Crystal, System, Functional, Remark, Ea relative to separately adsorbed reactants [eV]
reaction Co(tmeda)Cl2* + Al* → Co(tmeda)Cl* + AlCl* on Al/Co-terminated CoAl(110), tmeda: tetramethylethylenediamine, optB88-vdW//rev-vdW-DF2, "the same calculation in rev-vdW-DF2 missed its lab check; the path may rise further; only an estimate, as no saddle converged; further bonds break past the saddle", 0.66
the reaction TiNBr* + H* → TiN* + HBr* on N/Ti-terminated TiN(100), -, rev-vdW-DF2, "this method missed its lab check; freeing the products takes more than this barrier; only an estimate, as no saddle converged; a reactant or product has no intact minimum", 2.03
Al(N(CH3)2)3* + TiBr4* → Al(N(CH3)2)3Br* + TiBr3* on the Al-terminated γ-TiAl(110) surface, -, RPBE//rev-vdW-DF2, may include the slab's own magnetism; the program warned about an electronic state, 0.97
conversion of adsorbed CH3C(O)NCH2 and adsorbed oxygen into adsorbed CH3C(O)NCH and adsorbed OH on Ru(10-15), -, RPBE//rev-vdW-DF2, -, 1.82